Relaxed structures from a DFT study of antisite disorder in ZrAl (Cmcm); long-range order parameter 0.00, where 1 is ordered and 0 random

They can include metastable forms, forms that only their symmetry keeps from distorting, and reference structures, such as a clean host or a free molecule. Many lattices were held, and may come from another functional. Learned potentials proposed many of the starting structures, and made any amorphous part.

A periodic cell (96 Al and 96 Zr atoms), relaxed in PBEsol with the lattice free:
192
Lattice="-5.7127 11.1279 9.4287 5.6894 11.0318 -9.3352 -11.8437 -0.0275 -9.7403" pbc="T T T"
Al -7.735 14.192 -16.028
Al -6.477 8.748 -15.839
Zr -6.67 11.52 -15.16
Al -3.728 11.821 -15.086
Al -8.938 16.663 -13.983
Al -8.579 10.765 -13.198
Zr -8.602 13.844 -13.199
Zr -1.788 10.661 -13.103
Al -5.566 13.267 -13.132
Zr -7.03 8.212 -13.035
Al -6.585 16.079 -12.892
Al -4.81 10.337 -12.826
Al -2.875 13.286 -12.745
Al 1.412 11.281 -11.618
Zr -10.575 11.889 -11.371
Zr -8.736 6.082 -11.054
Al -5.917 6.165 -11.114
Zr -6.848 11.751 -11.105
Zr -4.649 14.733 -10.853
Zr -9.047 17.252 -10.874
Al -2.798 9.203 -10.669
Al -0.195 9.25 -10.694
Al -10.169 14.585 -10.695
Al -10.226 3.555 -10.582
Al -0.934 12.038 -10.632
Al -7.475 14.766 -10.634
Zr -3.822 11.919 -10.498
Zr -5.643 8.869 -10.402
Zr -8.936 9.483 -10.418
Al -3.498 6.652 -10.069
Al -1.77 14.553 -10.031
Al -11.998 1.926 -8.776
Al -10.508 7.148 -8.832
Al -11.002 10.871 -8.82
Zr -8.705 1.794 -8.706
Al -11.817 4.618 -8.734
Zr 1.141 10.732 -8.669
Zr -8.832 12.922 -8.702
Zr -5.72 4.929 -8.576
Zr -11.815 13.722 -8.585
Al -7.747 18.751 -8.565
Zr -7.518 7.49 -8.503
Al -1.662 10.745 -8.479
Al -5.804 13.3 -8.451
Al -7.053 10.703 -8.429
Al 2.747 13.116 -8.444
Al -10.532 18.651 -8.411
Al -9.491 15.87 -8.334
Zr -6.616 16.202 -8.273
Al 1.271 7.696 -8.215
Zr -4.346 10.242 -8.198
Zr -10.816 21.598 -8.184
Zr -8.76 4.772 -8.075
Zr -3.537 15.733 -8.1
Zr -1.724 7.973 -8.038
Zr -0.196 13.204 -7.96
Al 3.905 10.521 -7.944
Al -4.664 7.452 -7.784
Al -3.172 12.902 -7.773
Al -11.966 16.258 -7.325
Al -9.108 9.729 -7.244
Zr -11.792 8.901 -6.806
Al -4.287 3.471 -6.516
Zr -10.656 3.217 -6.442
Zr -12.218 5.989 -6.34
Al -0.055 9.431 -6.336
Al -10.819 11.73 -6.326
Al -10.273 14.302 -6.277
Zr -6.3 19.728 -6.162
Zr -9.123 7.07 -6.133
Zr -7.379 14.536 -6.059
Al 1.506 14.709 -6.061
Zr -6.47 9.004 -5.994
Al -1.64 14.547 -6.03
Zr -3.025 6.082 -5.866
Zr 0.13 6.326 -5.95
Al -3.438 8.999 -5.893
Zr -5.059 11.703 -5.888
Zr -13.323 14.061 -5.936
Al -5.366 17.058 -5.927
Al -8.233 17.356 -5.936
Zr -7.256 3.066 -5.827
Zr 2.651 9.029 -5.829
Zr 1.946 11.945 -5.847
Al -2.543 17.334 -5.833
Zr -14.175 17.384 -5.786
Zr -9.413 20.073 -5.777
Zr -6.239 5.945 -5.707
Zr -8.004 11.939 -5.726
Zr -1.901 11.446 -5.635
Al -11.034 17.725 -5.491
Zr -4.334 14.53 -5.428
Al -0.041 16.719 -5.15
Zr -9.446 4.847 -4.268
Zr -12.923 10.73 -4.301
Zr -9.518 10.174 -4.249
Al -9.6 15.651 -4.156
Zr -1.475 8.129 -3.995
Zr -0.028 13.3 -3.985
Al 0.699 10.16 -3.9
Zr -12.444 15.866 -3.888
Al -4.725 20.536 -3.943
Zr -4.145 4.406 -3.842
Al -1.287 5.088 -3.778
Al -4.596 7.441 -3.812
Zr -10.55 7.547 -3.843
Al -5.775 2.006 -3.679
Zr -13.295 7.925 -3.657
Zr -11.211 13.098 -3.722
Al -2.625 2.005 -3.559
Zr 1.462 4.561 -3.591
Al -7.611 7.615 -3.584
Al -3.977 10.281 -3.64
Al -6.764 10.527 -3.562
Al -6.857 18.965 -3.47
Al 1.679 7.589 -3.404
Zr -2.167 15.623 -3.369
Zr -6.88 16.04 -3.431
Zr -4.289 17.8 -3.419
Al -2.886 12.89 -3.275
Zr -5.625 13.115 -3.291
Al -8.409 13.347 -3.298
Zr -9.551 18.408 -3.322
Al -6.887 4.424 -3.239
Zr -1.39 18.408 -3.245
Zr -14.464 13.173 -3.139
Al 0.696 15.922 -2.887
Al -1.458 10.814 -2.774
Al -11.449 9.6 -2.042
Al -2.955 6.019 -1.858
Al -5.783 8.944 -1.707
Al 0.144 6.057 -1.568
Al -3.011 8.69 -1.595
Al -9.956 11.817 -1.476
Zr -5.805 6.176 -1.434
Zr -14.462 9.528 -1.395
Al -1.022 14.105 -1.396
Zr -9.811 14.947 -1.387
Zr -4.547 3.021 -1.337
Zr -1.439 3.603 -1.288
Zr -8.739 6.077 -1.328
Zr -11.675 6.744 -1.3
Al -7.241 11.716 -1.275
Al -16.245 11.843 -1.329
Al -12.679 11.877 -1.331
Zr -1.645 0.566 -1.187
Al -12.792 14.619 -1.228
Zr 0.002 8.986 -1.118
Zr -8.697 9.147 -1.119
Zr -3.95 14.584 -1.148
Zr -3.075 19.997 -1.072
Al -6.922 14.413 -1.002
Zr -4.333 11.305 -0.941
Al -3.146 17.235 -0.896
Zr -6.224 17.521 -0.93
Zr -0.012 20.037 -0.907
Al -1.341 11.699 -0.369
Zr -0.272 16.846 -0.445
Al -3.419 4.732 0.501
Zr -1.611 6.905 0.517
Zr -4.651 7.977 0.71
Zr -11.143 10.281 0.726
Al -2.251 9.526 0.81
Al -6.806 10.122 0.926
Al -7.518 7.427 0.961
Al -10.28 7.499 1.044
Al -11.453 13.177 0.999
Zr -8.641 12.504 1.083
Al -5.863 12.963 1.127
Al -5.26 15.798 1.086
Zr -8.147 15.907 1.085
Al -13.858 10.163 1.253
Zr -3.133 13.13 1.256
Al -2.369 15.804 1.26
Al -1.686 18.695 1.275
Zr -6.022 5.165 1.438
Al -4.427 10.559 1.952
Al -3.482 6.173 2.621
Zr -1.631 11.402 2.695
Zr -8.842 9.259 2.878
Al -12.636 11.477 2.966
Al -4.058 15.111 3.213
Zr -5.914 8.454 3.394
Zr -6.902 11.566 3.504
Zr -7.005 14.42 3.465
Zr -2.852 8.678 3.565
Zr -10.012 11.86 3.753
Zr -4.129 12.441 4.003
Zr -7.619 10.219 5.759
Zr -4.372 10.406 5.916
Al -4.292 7.641 6.07
Al -5.698 13.068 6.196

A periodic cell (96 Al and 96 Zr atoms), relaxed in PBEsol with the lattice free:
192
Lattice="8.8178 -11.1943 -0.0002 8.9023 11.2764 0.023 0.0208 0.0198 18.6256" pbc="T T T"
Al 2.81 1.716 0.486
Al 4.189 -3.989 0.629
Zr 14.497 1.878 0.789
Zr 12.208 -6.724 0.946
Al 4.512 -0.448 0.881
Al 1.759 -0.712 0.992
Zr 8.431 2.058 0.951
Al 11.424 2.242 1.045
Al 9.319 -6.374 1.077
Zr 6.462 -6.077 1.071
Al 12.726 -3.775 1.083
Al 13.305 -0.992 1.219
Al 12.549 4.701 1.152
Zr 9.966 7.726 1.169
Zr 6.78 7.931 1.164
Zr 8.993 -9.417 1.313
Al 16.264 -0.6 1.269
Zr 9.87 -3.465 1.416
Al 6.758 -3.153 1.445
Al 5.483 2.333 1.449
Al 10.46 -0.469 1.514
Zr 6.385 5.091 1.523
Zr 9.606 4.737 1.583
Zr 6.984 -0.319 2.247
Zr 3.524 -2.177 2.924
Al 10.614 -7.798 3.129
Al 4.989 -4.755 3.094
Zr 3.018 0.849 3.105
Al 14.048 3.467 3.094
Al 7.85 -7.662 3.223
Zr 12.877 0.903 3.333
Al 15.843 1.012 3.335
Zr 11.143 -5.033 3.438
Al 14.09 -4.337 3.408
Al 14.947 -1.561 3.352
Al 0.712 -0.881 3.381
Al 11.172 6.502 3.4
Al 8.156 6.61 3.441
Zr 7.909 -4.864 3.53
Zr 9.95 1.483 3.487
Zr 12.077 -2.104 3.688
Zr 7.683 3.374 3.724
Al 11.455 3.844 3.659
Al 9.192 -1.739 3.76
Al 5.551 1.395 3.916
Al 6.301 -2.476 4.022
Zr 4.569 4.027 3.951
Al 7.775 0.541 4.925
Zr 9.296 -9.477 5.026
Al 5.645 -6.302 5.236
Al 9.906 8.066 5.236
Zr 9.602 5.15 5.452
Zr 3.996 -3.581 5.601
Al 15.147 -3.043 5.577
Al 16.88 -0.884 5.634
Al 15.271 2.276 5.649
Al 11.102 -6.797 5.746
Zr 13.972 -0.361 5.683
Al 3.476 1.917 5.733
Al 6.555 5.333 5.662
Zr 12.755 -4.519 5.823
Zr 5.21 -0.688 5.842
Zr 8.317 -6.738 5.938
Zr 10.618 -0.31 5.921
Zr 9.794 -3.675 6.046
Zr 2.136 -0.674 5.995
Zr 12.229 2.391 5.983
Al 6.879 -4.111 6.165
Al 7.884 -1.64 6.168
Al 6.215 2.425 6.206
Al 9.23 2.351 6.22
Al 12.249 5.072 6.36
Al 8.184 6.973 7.323
Zr 12.281 -2.293 7.637
Zr 4.572 4.132 7.716
Zr 16.868 0.924 7.817
Al 14.426 3.648 7.792
Zr 10.868 6.864 7.888
Zr 7.547 0.598 8.013
Al 10.465 3.97 7.996
Al 9.218 9.363 7.962
Zr 10.726 -8.37 8.114
Al 4.909 -4.841 8.05
Zr 15.215 -1.721 8.119
Zr 7.695 4.164 8.11
Al 5.733 6.686 8.079
Al 11.135 -5.21 8.199
Al 8.398 -4.928 8.25
Al 3.679 -2 8.223
Al 9.503 -1.645 8.203
Zr 4.402 0.828 8.197
Zr 13.382 0.77 8.317
Al 8.034 -7.619 8.563
Zr 6.665 -2.513 8.567
Zr 10.608 1.131 8.573
Al 1.745 0.105 8.825
Zr 12.523 4.231 9.859
Al 11.515 -1.176 10.084
Zr 5.827 2.437 10.137
Al 10.396 8.372 10.082
Zr 6.55 -5.801 10.23
Zr 15.058 1.999 10.215
Zr 7.667 7.638 10.249
Zr 12.919 -3.825 10.292
Zr 9.799 -3.543 10.295
Al 6.066 5.226 10.348
Al 12.095 -6.695 10.375
Al 9.477 -6.342 10.426
Zr 8.983 2.417 10.421
Zr 9.75 5.513 10.54
Zr 9.046 -9.125 10.64
Zr 4.134 -3.709 10.567
Zr 8.648 -0.585 10.651
Zr 5.588 -0.516 10.696
Al 3.085 1.777 10.704
Zr 8.583 10.571 10.652
Zr 14.341 -1.119 10.915
Al 2.832 -0.942 11.105
Al 6.936 -3.071 11.323
Zr 12.342 1.099 11.512
Al 13.807 3.487 12.298
Zr 7.744 4.098 12.39
Al 7.608 -7.426 12.513
Al 8.444 -4.94 12.5
Al 10.826 3.405 12.455
Al 11.735 5.862 12.502
Al 6.899 1.452 12.64
Zr 12.104 -2.082 12.695
Zr 11.263 -4.919 12.802
Zr 4.748 3.853 12.751
Zr 10.483 8.469 12.782
Al 7.555 9.182 12.822
Al 4.682 -2.175 12.941
Al 4.148 0.856 12.901
Zr 5.528 6.971 12.871
Zr 10.468 -7.673 12.957
Al 9.396 -2.405 13.029
Al 7.278 -1.052 13.032
Zr 15.738 1.082 12.981
Zr 5.666 -5.174 13.061
Zr 1.202 0.506 13.053
Zr 9.814 0.72 13.092
Al 8.385 6.709 13.095
Al 13.105 1.689 14.15
Zr 14.18 -1.002 14.357
Al 12.594 4.536 14.584
Al 6.16 -7.563 14.849
Zr 6.992 -3.343 14.814
Zr 9.826 4.966 14.849
Zr 3.66 -3.872 14.948
Zr 2.617 -1.03 14.855
Zr 5.608 -0.329 14.997
Al 2.911 1.952 15.049
Zr 6.645 5.203 14.979
Al 8.614 -8.975 15.11
Zr 8.679 -6.039 15.102
Zr 17.086 -0.591 15.191
Zr 8.264 2.065 15.246
Al 5.563 2.533 15.194
Zr 11.422 -0.483 15.269
Al 10.966 2.399 15.306
Zr 12.389 -6.35 15.402
Al 10.197 -3.522 15.37
Al 12.917 -3.367 15.375
Al 9.76 7.837 15.443
Al 7.006 7.995 15.377
Zr 8.474 -1.096 15.727
Al 14.765 1.261 16.095
Zr 5.473 -5.267 16.72
Al 3.954 0.245 17.07
Al 1.355 0.516 17.08
Zr 12.926 3.397 17.147
Zr 10.303 -7.708 17.209
Zr 14.555 -1.511 17.4
Al 4.319 2.914 17.43
Zr 7.37 -7.604 17.475
Zr 2.804 -2.349 17.537
Zr 5.832 -2.119 17.53
Al 9.893 0.705 17.454
Al 9.838 3.601 17.459
Zr 6.894 3.828 17.508
Al 11.271 6.01 17.456
Al 5.296 6.352 17.532
Zr 8.331 6.366 17.517
Al 11.07 -4.914 17.621
Zr 8.269 -4.277 17.623
Zr 6.672 0.831 17.648
Al 16.606 0.826 17.705
Zr 8.764 9.361 17.713
Zr 11.248 -2.018 17.774
Al 12.574 0.556 17.756
Al 8.435 -1.379 18.585

A periodic cell (96 Al and 96 Zr atoms), relaxed in PBEsol with the lattice free:
192
Lattice="5.6954 0.2497 -14.3496 11.5094 0.4703 9.6285 -2.0141 -16.9539 0.0097" pbc="T T T"
Al 3.637 -14.777 -13.024
Zr 4.964 -8.918 -13.04
Zr 5.215 -4.426 -11.114
Al 6.753 -6.925 -10.948
Al 8.073 -3.724 -10.949
Al 8.094 -13.114 -10.785
Al 4.19 -7.13 -10.774
Al 4.893 -15.67 -10.706
Al 6.596 -9.545 -10.746
Zr 5.814 -1.542 -10.735
Zr 8.691 -0.916 -10.689
Al 5.341 -12.855 -10.641
Zr 3.832 -10.336 -10.632
Al 2.682 -13.343 -10.473
Zr 8.592 -5.651 -8.858
Al 9.835 -2.92 -8.889
Zr 6.584 -14.581 -8.654
Zr 6.983 -11.423 -8.685
Al 11.4 -6.494 -8.71
Al 4.051 -0.204 -8.654
Al 9.508 -14.358 -8.58
Al 10.545 -9.116 -8.51
Zr 4.865 -8.732 -8.437
Al 7.867 -8.564 -8.356
Al 2.84 -6.608 -8.43
Zr 5.503 -5.791 -8.372
Al 9.884 -11.786 -8.283
Zr 7.135 -3.243 -8.306
Zr 7.055 -0.314 -8.272
Zr 3.793 -11.911 -8.188
Al 3.595 -14.767 -8.115
Zr 4.321 -2.952 -8.143
Zr 10.461 -0.215 -8.119
Zr 12.303 -3.871 -7.929
Al 11.254 -15.913 -7.191
Zr 12.197 -10.796 -7.069
Al 12.711 -6.263 -6.514
Al 9.217 -4.394 -6.294
Al 8.542 -15.05 -6.217
Zr 10.027 -7.25 -6.238
Zr 7.283 -6.729 -6.209
Al 14.752 -4.6 -6.207
Al 7.841 -12.593 -6.078
Zr 6.438 -9.896 -6.084
Al 8.434 -1.805 -6.108
Zr 2.038 -16.326 -5.963
Zr 5.391 -15.632 -6.042
Zr 1.816 -7.363 -5.96
Al 3.677 -5.097 -5.994
Zr 14.676 -1.529 -6.049
Zr 9.568 -10.257 -5.855
Al 3.46 -10.026 -5.936
Al 11.642 -1.852 -5.891
Al 5.864 -1.377 -5.93
Zr 2.085 -13.306 -5.812
Al 13.839 -12.748 -5.79
Al 4.652 -7.506 -5.812
Zr 13.742 -15.507 -5.707
Zr 10.85 -13.251 -5.744
Zr 3.185 -2.364 -5.61
Al 12.332 -8.655 -5.515
Zr 6.416 -3.996 -5.508
Zr 5.051 -12.476 -5.438
Al 14.746 -10.164 -5.425
Al 11.548 -4.394 -5.012
Al 9.832 -0.078 -4.89
Zr 12.751 0.457 -4.384
Al 12.354 -11.085 -4.21
Al 7.992 -8.523 -4.004
Zr 1.551 -4.185 -4.04
Al 15.631 -3.232 -4.005
Al 12.009 -6.736 -3.898
Zr 6.638 -14.526 -3.737
Zr 3.76 -14.702 -3.607
Al 2.954 -11.603 -3.56
Al 6.046 -6.317 -3.643
Zr 8.969 -5.756 -3.637
Zr 9.777 -2.704 -3.567
Al 1.038 -15.182 -3.478
Zr 9.315 -14.278 -3.475
Zr 7.365 -11.309 -3.494
Zr 5.03 -9.213 -3.503
Al 2.006 -8.966 -3.522
Al 3.136 -6.592 -3.511
Zr 7.355 -0.555 -3.476
Al 0.414 -12.459 -3.418
Al 4.402 -4.091 -3.419
Zr 15.608 -0.379 -3.402
Zr 13.052 -2.387 -3.273
Zr 4.28 -1.252 -3.322
Al 13.657 -8.983 -3.226
Al 14.269 -5.433 -3.204
Zr 12.411 -13.8 -3.092
Al 10.198 -11.69 -3.12
Al 14.95 -11.615 -3.15
Zr 10.643 -8.899 -3.02
Al 7.062 -3.445 -2.928
Al 10.277 0.145 -2.353
Zr 11.48 -4.741 -2.102
Zr 0.663 -1.441 -1.88
Zr 5.074 -12.607 -1.671
Zr 0.266 -10.173 -1.556
Al 13.686 -15.478 -1.255
Al 3.114 -10.258 -1.296
Zr 7.339 -7.556 -1.349
Al 4.382 -7.488 -1.268
Zr 10.824 -16.07 -1.153
Zr 2.762 -4.842 -1.237
Zr 2.548 -16.264 -1.127
Al -0.324 -15.6 -1.098
Zr 2.097 -13.296 -1.136
Zr 12.33 -10.738 -1.144
Al 1.68 -7.683 -1.107
Zr 12.943 -7.418 -1.07
Al 5.732 -4.985 -1.057
Zr 5.6 -15.701 -1.029
Zr 7.879 -13.55 -0.983
Al 10.659 -13.15 -0.986
Zr 8.863 -10.43 -0.96
Al 10.026 -6.977 -1.008
Al 8.753 -1.64 -1.018
Al -0.705 -12.894 -0.896
Zr 8.586 -4.55 -0.837
Zr 5.93 -2.065 -0.77
Al 14.464 -1.524 -0.824
Al 13.882 -4.256 -0.677
Zr 11.679 -2.153 -0.658
Al 3.149 -1.89 -0.702
Zr 5.785 -9.941 -0.6
Al 10.237 0.134 0.334
Zr -0.177 -6.382 0.489
Al 3.912 -11.658 0.914
Zr 1.138 -3.317 0.913
Zr 10.71 -8.866 0.976
Zr 11.52 -5.721 0.999
Zr 12.335 -14.063 1.067
Al 7.724 -8.858 1.097
Zr 1.417 -0.425 1.058
Al 9.549 -14.701 1.161
Zr 3.862 -14.538 1.237
Zr 5.609 -6.828 1.164
Al 4.161 -3.489 1.246
Al 9.769 -11.971 1.258
Zr 2.57 -9.057 1.288
Al 13.545 -8.952 1.347
Al 4.474 -0.515 1.348
Zr 6.856 -11.878 1.371
Al 6.894 -3.836 1.374
Zr 7.489 -0.471 1.364
Al 6.703 -14.819 1.51
Zr 0.946 -11.754 1.459
Zr 2.7 -6.045 1.46
Zr 0.869 -14.858 1.574
Zr 9.792 -3.064 1.581
Al 12.306 -11.286 1.701
Zr 8.633 -6.221 1.703
Zr 12.881 -0.347 1.758
Zr 13.049 -3.571 2.048
Al 5.416 -9.65 2.258
Al 8.368 -16.376 3.038
Zr 8.992 -9.961 3.31
Al 5.237 -13.222 3.44
Al 10.916 -14.781 3.519
Al 6.951 -7.676 3.532
Al 10.517 -7.479 3.471
Zr 5.22 -5.008 3.473
Zr 5.956 -1.984 3.459
Al 2.857 -16.046 3.607
Zr 8.213 -13.454 3.571
Al 3.344 -10.773 3.641
Zr 3.865 -7.83 3.664
Al 10.961 -4.887 3.709
Al 8.859 -1.519 3.678
Al 7.989 -4.161 3.8
Al 10.712 -12.227 3.874
Al 11.545 -1.88 3.853
Zr 5.699 -16 4.112
Zr 12.12 -9.843 4.091
Al 6.596 -11.131 4.398
Al 13.051 0.13 5.141
Al 8.753 -6.163 5.57
Al 10.274 -8.694 5.824
Zr 9.81 -3.279 5.776
Zr 10.128 -0.05 5.819
Al 7.609 -8.816 5.886
Al 7.484 -1.479 5.864
Zr 6.672 -13.746 6.051
Zr 9.696 -14.295 6.208
Zr 9.212 -11.233 6.175
Zr 11.606 -6.238 6.353
Al 11.458 -3.783 8.056
Zr 9.405 -7.769 8.306
